Simulation summary

Task: estimate the RPBE on r²SCAN+rVV10 geometries result for a short-circuited Al(111)/wurtzite AlN(0001)/Al(111) capacitor (10 cation planes thick, fcc Al strained to fit the film, abrupt single-domain model) (remark: the same calculation in r2SCAN+rVV10 missed its lab check; an electrode reconstructed; includes any change in the interface's bonding).
Answer: ferroelectric modulation of the electron barrier height (polarisation away from minus towards the electrode) -0.07 eV

Task: estimate the detailed balance with unit sticking on r²SCAN+rVV10//rev-vdW-DF2 result for SiH2I2 adsorbed on the Si-terminated CoSi2(111) surface (remark: the same calculation in rev-vdW-DF2 missed its lab check on binding energies).
Answer: lg(k_des/s⁻¹) at T = 200 °C 11.7, lg(k_des/s⁻¹) at T = 300 °C 12.5 and lg(k_des/s⁻¹) at T = 400 °C 13.1

Q: What does HSE06//r²SCAN+rVV10 give for HF adsorbed on clean Si(100)-p(2×2) with tilted dimers, 1.7 molecules nm⁻² (1.18 nm² cell) (remark: r2SCAN+rVV10 missed its lab check on level shifts)?
A: The vacuum-referenced valence-band maximum (VBM) of the slab is -5.73 eV and the E_CBM − E_vac of the slab is -4.64 eV.

Q: What does r²SCAN+rVV10 give for tetragonal (P42/nmc) ZrO2 with uncompensated O vacancies on 3.12% of the O sites (clamped to the polar phase's (001) plane at +2% biaxial strain, in its own lowest orientation, Zr32O62 cell) (remark: not checked against measurements; the cell is held, and may deform if free; the atoms moved further after the cell was relaxed, which leaves some stress)?
A: The average ion-clamped dielectric constant ε∞ is 5.45.

Q: What does optB88-vdW//rev-vdW-DF2 give for PdO2 (space group P42/mnm, no. 136) (remark: not checked against measurements; counts from a falsely ferromagnetic state of an element; has imaginary modes; open d shells are described poorly without a U)?
A: The ΔHf is -0.49 eV/atom.

Task: estimate the HISS result for N(i) in monoclinic HfO2 (net spin 1 μB at charge +2 and 0 μB at charge +1) (remark: such values missed their lab check).
Answer: Franck–Condon shift dFC in charge state +2, from the geometry of charge state +1 2.01 eV, Huang–Rhys factor S for relaxation in charge state +2 from the geometry of charge state +1 57, effective phonon energy ħΩ in charge state +2, along the +2/+1 configuration coordinate 32 meV, Franck–Condon shift dFC in charge state +1, from the geometry of charge state +2 2.13 eV, Huang–Rhys factor S for relaxation in charge state +1 from the geometry of charge state +2 41 and effective phonon energy ħΩ in charge state +1, along the +2/+1 configuration coordinate 50 meV

Q: What does r²SCAN-D4//ωB97X-D3(BJ) give for the gas-phase dissociative electron attachment e⁻ + BHMe2 → BMe2⁻ + H (remark: not checked against measurements)?
A: The thermochemical onset at 0 K is 4.34 eV.

Q: What does HSE06 give for B(i) in hexagonal La2O3 (space group P-3m1, no. 164) (remark: a lower state may be missing; a further charge may be stable; this method missed its lab check)?
A: The most positive stable charge state is 3 e and the q_min (lowest stable charge state) is -3 e.

Q: What does HSE06 on r²SCAN geometries give for a Ga atom (neighbours O at 1.82, 1.82, 1.85 and 1.90 Å; nearest metal Zn at 3.07 Å; 4.17 Å from the defect) at an O vacancy holding two H (charge +1; as H2; the missing O was bonded to 2 Ga and 2 Zn; nearest metals Ga at 1.9 Å, Zn at 2.4 Å, Zn at 3.0 Å, Zn at 3.0 Å and Ga at 3.1 Å) in amorphous gallium zinc oxide with an atomic Ga:Zn ratio of 1:1 (remark: a learned potential made the glass; this form is never the stable one in HSE06)?
A: The s-orbital spin population in the atom's PAW sphere is 0.003 electrons, the α minus β p-electron population in the atom's PAW sphere is 0.002 electrons and the d-orbital spin population in the atom's PAW sphere is 0.001 electrons.

Q: What does r²SCAN+rVV10 give for (1-ethyl-1,4-cyclohexadiene)(ethylbenzene)ruthenium adsorbed on a full inhibitor layer of butylphosphonic acid (bound by BuPO3H2 + OH* → PC4H10O3* + H2O; 0.7 per nm²) on methylated amorphous SiO2 with 2.8 × 10¹⁴ Si-CH3/cm² and 1.4 × 10¹⁴ OH/cm² (SiOCH model) (1.45 nm² cell) (remark: one patch of a glass that a learned potential made; the slab may have a lower form)?
A: The closest approach of the molecule's C to any inhibitor H atom is 2.48 Å, the vertical position of the precursor's Ru atom relative to the topmost non-hydrogen atom of the unperturbed layer, positive above is 1.8 Å and the net Bader charge of the adsorbed molecule is 0.02 e.

Q: What does rev-vdW-DF2 give for CHC(C)O adsorbed on Ir(211)?
A: The net Bader charge of the adsorbate is -0.65 e, the Δφ on adsorption at 1.09 nm² per adsorbate is 0.34 eV and the highest-frequency harmonic mode of the adsorbate is 2972 cm-1.

Q: What does r2SCAN give for Zr61Ni39 (amorphous) (without spin, neighbours within 0.45 Å of the summed covalent radii) (remark: a learned potential made the glass)?
A: The mean Ni–Ni separation of neighbouring atoms is 2.61 Å, the ⟨d(Ni–Zr)⟩ is 2.79 Å and the mean Zr–Zr separation of neighbouring atoms is 3.32 Å.

Q: What does r²SCAN+rVV10 give for (dimethylamino)trimethylsilane adsorbed on Si3N4 (amorphous, 4.3 F and 4.3 NH per nm² of surface) (1.16 nm² cell) (remark: one patch of a glass that a learned potential made; the slab has a lower form)?
A: The μ_cell(after adsorption) − μ_cell(before adsorption), positive for the positive end outward is 0.25 e Å, the zero-point correction to the adsorption energy, ΔE_ZPE is 0.06 eV and the entropy change on adsorption (harmonic approximation, 250 °C, 1 bar) is -190 J/(mol K).

Task: estimate the rev-vdW-DF2 on r²SCAN+rVV10 geometries result for the reaction Al-O + H2O → Al-OH + H-O of one molecule with one Al-O bond in non-crystalline HfAl2O5 (at one 1.75 Å bond picked as typical, with the attacked Al bonded to 4 O, and the leaving O to 1 Al and 2 Hf at angles of 96° and 126° to the bond) (remark: the same calculation in r2SCAN+rVV10 missed its lab check on reaction energies; a learned potential made the glass; other bonds change too; the search is unsure in glasses with a metal; the attacked bond doesn't fully break; includes a lasting rearrangement of the glass).
Answer: net reaction energy E_rxn (reference: molecule in vacuum and empty glass matrix, negative values favorable) 0.44 eV

Task: estimate the r2SCAN result for a Zn atom (bonded to 4 O and 1 H; to 5 O without the defect; 2.21 Å from the defect) at an O vacancy holding one H (charge +1; as H on metal; the missing O was bonded to 2 In and 2 Zn; nearest metals In at 2.0 Å, Zn at 2.2 Å, Zn at 2.2 Å, In at 2.6 Å and Zn at 3.2 Å) in amorphous InGaZnO4 (a-InGaZnO4) (remark: not checked against measurements; a learned potential made the glass; without the cell's charged background, about 0.2 eV higher per unit of positive charge; with the core hole its sign may differ).
Answer: initial-state zinc 1s core-electron binding energy minus its mean value in the film without defects 0.42 eV and initial-state chemical shift of the Zn 1s XPS binding energy from the same atom's defect-free value 0.54 eV

Task: estimate the transition-state theory on HSE06-D3(BJ)//r²SCAN+rVV10 result for the reaction O-H* + Mo(C6H6)2 → O-Mo(C6H6)(C6H6·H)* on hydroxylated m-ZrO2(-111), bridging OH coverage 4.5 nm⁻² (1.33 nm² cell, gas at 10 Pa) (remark: r2SCAN+rVV10 missed its lab check on sticking probabilities; a lower path may exist; from a constrained structure, not a true saddle; with estimated vibrations).
Answer: log10 of the rate constant from the adsorbed state in s⁻¹ at 250 °C -15.7

Task: estimate the rev-vdW-DF2//r²SCAN+rVV10 result for a neutral Ge atom on Si's site in clean Si(001)-2×1, with its top layer of Sb (2.36 nm² cell) (remark: r2SCAN+rVV10 missed its lab check; includes a rearrangement of the surface).
Answer: E(layer 3, under a dimer row) − E(layer 9) 0.05 eV

Task: estimate the LDA result for wz-AlN:Mg,V with 33.3% Mg and 16.7% V as percentages of all cation sites (stress-free, one quasi-random Al24Mg16V8N48 cell) (remark: the gap is narrow, which makes responses unsure).
Answer: ε⊥(0) relative to c at fixed strain 11.68 and ε33^S (static) 15.64

Q: What does ωB97M-V//ωB97X-D3(BJ) give for the dissociation of gaseous GeBr2I2⁺ into GeBrI2 and Br⁺ (remark: not checked against measurements)?
A: The energy change on dissociation at 0 K is 5.18 eV.

Task: estimate the transition-state theory on ωB97M-V//PBE0-D3(BJ) with Lindemann falloff result for the gas-phase reaction Ru(dmpd)2 → Ru(CH3C(CH2)CHC(CH2)CH2) + Hdmpd (Hdmpd: 2,4-dimethyl-1,3-pentadiene, dmpd: 2,4-dimethylpentadienyl) (remark: this method missed its lab check on main-group rates; the saddle lies below the separated products).
Answer: log10(k_max / s⁻¹) at 300 °C in 100 Pa N2, with k_max an upper bound on the rate constant -14.0

Q: What does PBEsol on r²SCAN geometries give for Au(Ta) in Ta2N (space group P-31m, no. 162) (remark: not checked against measurements)?
A: The E_sol(Au), μ_Au = E_bulk(Au), μ_Ta = E_bulk(Ta) is 3.41 eV.

Q: What does r²SCAN+rVV10 give for the Sn_2 cluster on Ru(0001) with a 1/4 ML (2×2) O overlayer in hcp hollow sites (lowest form found, unreacted with the surface) (remark: this method missed its lab check; the slab's magnetism may be an artefact)?
A: The energy gain per atom on clustering of isolated adatoms (positive if clustering is favourable) is -0.04 eV, the detachment energy of one atom to an isolated adatom is -0.07 eV and the Eb = (E_slab + n E_atom − E_cluster/slab)/n is 4.22 eV.

Q: What does r²SCAN ΔSCF on r²SCAN+rVV10 geometries give for a C atom (bonded to 2 H, C and Ga, and to Mo of the surface; one of 2 alike) of intact adsorbed GaEt3 on bare Mo(110) (coverage 0.89 per nm²) (remark: not checked against measurements; at best metastable, as a reacted form is lower)?
A: The core-level C 1s binding-energy shift (relative to C bonded to 2 H, C and Ga in gaseous GaEt3, after adding the adsorbate-free surface's work function) is -1.13 eV, the initial-state part of the C 1s shift (relative to C bonded to 2 H, C and Ga in gaseous GaEt3, after adding the adsorbate-free surface's work function) is 1.61 eV and the final-state (screening) part of the C 1s shift (relative to C bonded to 2 H, C and Ga in gaseous GaEt3, after adding the adsorbate-free surface's work function) is -2.74 eV.

Q: What does PBE0-D3(BJ)/SMD//B3LYP-D4 give for the attack of OH⁻, accompanied by N(CH3)4⁺, that cleaves the Si–O bond of Si(OH)F2-OSiH3 (a molecular model of SiO2) in water (3 further explicit waters, etchant at 1 mol/L, its parts already together, an alternative to the lowest path found, associative path) (remark: this method missed its lab check)?
A: The Gibbs free energy barrier at 25 °C (largest rise from the reactants or any preceding minimum) is 58.3 kJ mol⁻¹.

Task: estimate the HSE06 result for In(i) in hafnon (HfSiO4) (in the lowest form on its migration path) (remark: a rival form or path lies close; not checked against measurements).
Answer: trace of the relaxation volume tensor for q = +3, EF at the VBM 18.4 Å3 and Ω_rel for q = +3 with EF at the conduction-band minimum 30.2 Å3

Q: What does r²SCAN + spin-orbit coupling give for PtIn2 (space group Fm-3m, no. 225) (r2SCAN structure)?
A: The average carrier speed at the Fermi level is 11.7 ×10⁵ m/s.

Q: What does transition-state theory on rev-vdW-DF2//r²SCAN+rVV10 give for the reaction WCl5 → WCl4* + Cl* at a full inhibitor layer of acetylacetone (enol) (bound by Hacac → C5H7O2* + ½ H2; 2.7 per nm²), less one molecule per cell, on bare W(110) (1.48 nm² cell, gas at 10 Pa) (remark: not checked against measurements; the product can fall back, so it assumes a further step that takes 1 s; with estimated vibrations)?
A: The log10(r_net / s⁻¹) per site at 250 °C, competing reactions neglected is -2.4, the log10(r_net / s⁻¹) per site at 400 °C, competing reactions neglected is -1.8 and the log10(r_net / s⁻¹) per site at 550 °C, competing reactions neglected is -1.5.

Task: estimate the r²SCAN + a Boltzmann size-effect model result for V3B2 (space group P4/mbm, no. 127) ((100) top surface, current along [001], single crystal with fully diffuse surfaces) (remark: not checked against measurements; its bulk resistivity comes from a calculation that missed its lab check).
Answer: thin-film resistivity at 295 K and 5 nm thickness 16.3 μΩ·cm, thin-film resistivity at 295 K and 10 nm thickness 12.0 μΩ·cm and thin-film resistivity at 295 K and 20 nm thickness 9.44 μΩ·cm

Task: estimate the r²SCAN-D4//ωB97X-D3(BJ) result for the gas-phase dissociative electron attachment e⁻ + SiCl3(NEt2) → SiCl3 + NEt2⁻ (remark: not checked against measurements).
Answer: thermochemical onset at 0 K 3.16 eV

Task: estimate the PBE0-D3(BJ) result for gaseous MoOBr2.
Answer: dipole moment μ 0.01 D, energy of the highest occupied molecular orbital (HOMO) -7.34 eV, calculated ΔE_HOMO-LUMO 3.87 eV, ZPVE 12.0 kJ mol⁻¹ and absolute entropy at 298 K and standard pressure 357 J/(mol K)

Task: estimate the HSE06 on r²SCAN+rVV10 geometries result for t-Hf0.5Zr0.5O2:La (P42/nmc) with 6.25% La on the cation sublattice and 1.56% charge-compensating V_O on the O sublattice (clamped to the polar phase's (111) plane at +3% biaxial strain, in its own lowest orientation, one quasi-random Hf15Zr15La2O63 cell) (remark: not checked against measurements; the tetragonal cell is distorted, and is tetragonal only on average).
Answer: calculated band gap (counting any defect levels) 5.47 eV

Task: estimate the transition-state theory with Eckart tunneling on PBE0-D3(BJ)//ωB97X-D3(BJ) result for the gas-phase abstraction pathway from Ni(dmap)2 + H to Ni(CH3N(CH3)CHCH(CH3)O)(dmap) + H2 (dmap: 1-dimethylamino-2-propoxide) (remark: not checked against measurements; spin-contaminated).
Answer: log₁₀[k∞(100 °C)/(cm³ molec⁻¹ s⁻¹)] -12.4, log₁₀[k∞(200 °C)/(cm³ molec⁻¹ s⁻¹)] -12.0, log₁₀[k∞(300 °C)/(cm³ molec⁻¹ s⁻¹)] -11.7 and log₁₀[k∞(400 °C)/(cm³ molec⁻¹ s⁻¹)] -11.4